Within rev-vdW-DF2, AlH2(N(CH3)2) on the Al/Ni-terminated NiAl(110) surface is found to have a shortest bond from adsorbate Al to surface Ni of 2.46 Å, a shortest bond from adsorbate Al to surface Al of 2.75 Å, a shortest bond from adsorbate N to surface Al of 2.04 Å, a shortest bond from adsorbate H to surface Ni of 1.56 Å, a Al-N bond length within the adsorbate of 1.95 Å and a C-N bond length within the adsorbate of 1.48 Å.